{"compound": "PdCd4Au2", "space_group": "P-4m2", "method": "DFT-r2SCAN", "E_form [eV/atom]": -0.2}
{"compound": "Pt2AuIn", "space_group": "I4/mmm", "method": "SevenNet-l3i5 (machine-learned potential)", "E_form [eV/atom]": -0.3}
{"compound": "K2ZrTiO6", "space_group": "Cm", "system": "1 + 1 superlattice", "method": "DFT-r2SCAN", "E_form [eV/atom]": -2.6}
{"compound": "HfMn2Co2Zn", "space_group": "Imm2", "system": "1 + 1 superlattice", "method": "DFT-r2SCAN", "remark": "not the ground state; doubtful: it relaxed to a cell whose proportions differ from the given one's by over 8%", "E_form [eV/atom]": -0.1}
{"compound": "AgCu6In", "space_group": "P-6m2", "method": "DFT (LDA)", "remark": "doubtful: it includes the strain energy of another functional's geometry", "E_form [eV/atom]": 0.0}
{"compound": "cubic lanthanum aluminum oxide", "method": "DFT-r2SCAN", "remark": "doubtful: it includes the strain energy of another functional's geometry", "E_form [eV/atom]": -3.6, "lab value": "LaAlO3 (perovskite, R-3c): formation enthalpy -1801.6 kJ/mol (298 K)"}
{"compound": "AuAg2S2", "space_group": "I4/mmm", "method": "DFT-PBEsol", "E_form [eV/atom]": 0.0}
{"compound": "Mg2Cd4AlGa", "space_group": "C2/m", "system": "2 + 2 superlattice", "method": "PET-OMAD-S (machine-learned potential)", "E_form [eV/atom]": 0.0}
{"compound": "MoV4", "space_group": "I4/m", "method": "DFT-r2SCAN", "E_form [eV/atom]": -0.1}
{"compound": "BaMgPH", "space_group": "P3m1", "method": "DFT-HSE06", "E_form [eV/atom]": -0.9}
{"compound": "Cs2BiSbS4", "space_group": "P3m1", "system": "superlattice period 3 + 3", "method": "r2SCAN+rVV10", "remark": "doubtful: it includes the strain energy of another functional's geometry", "E_form [eV/atom]": -0.9}
{"compound": "Co2TeSeS2", "space_group": "Pm", "system": "superlattice period 1 + 1", "method": "DFT-r2SCAN", "remark": "doubtful: the cells may be in different spin or electronic states, so their differences needn't come from the stated change", "E_form [eV/atom]": -0.3}
{"compound": "Ni4In3Sn3", "space_group": "P2/c", "system": "superlattice period 2 + 2", "method": "DFT-r2SCAN", "E_form [eV/atom]": -0.1}
{"compound": "A15 Ta3Au", "method": "DFT (LDA)", "remark": "doubtful: it includes the strain energy of another functional's geometry", "E_form [eV/atom]": 0.0}
{"compound": "WAs", "space_group": "Pnma", "method": "DFT-HSE06", "E_form [eV/atom]": 0.0}
{"compound": "YbPtSb", "space_group": "F-43m", "method": "LAK", "E_form [eV/atom]": -1.1}
{"compound": "Ca4Cu3Ag3Ga2", "space_group": "R-3m", "system": "superlattice period 1 + 1", "method": "r2SCAN+SOC", "remark": "doubtful: it includes the strain energy of another functional's geometry", "E_form [eV/atom]": -0.3}
{"compound": "Co2NiPdSi4", "space_group": "P1", "system": "1 + 1 superlattice", "method": "DFT-r2SCAN", "E_form [eV/atom]": -0.4}
{"compound": "Mg4RhNiAuAg", "space_group": "R3m", "system": "superlattice period 1 + 1", "method": "BLYP", "remark": "doubtful: it includes the strain energy of another functional's geometry", "E_form [eV/atom]": -0.4}
{"compound": "GdScCu4", "space_group": "Pmma", "system": "superlattice period 1 + 1", "method": "DFT-HSE06", "E_form [eV/atom]": -0.2}
{"compound": "Hf2CuPd", "space_group": "P21/m", "system": "2 + 2 superlattice", "method": "DFT-r2SCAN", "E_form [eV/atom]": -0.4}
{"compound": "Mg4ZnSiAl4", "space_group": "Pmma", "system": "superlattice period 2 + 2", "method": "WC", "remark": "doubtful: it includes the strain energy of another functional's geometry", "E_form [eV/atom]": 0.0}
{"compound": "PbMgSnTe3", "space_group": "P3m1", "method": "DFT-r2SCAN", "remark": "doubtful: it includes the strain energy of another functional's geometry", "E_form [eV/atom]": -0.6}
{"compound": "Ta4Pt4SiGe3", "space_group": "Pm", "method": "DFT-PBEsol", "E_form [eV/atom]": -0.5}